DFT results

PBEsol run on tetragonal rutile tin dioxide, Rh_Sn defect, 1 of 16 replaced finished: energy of substitution = 3.33 eV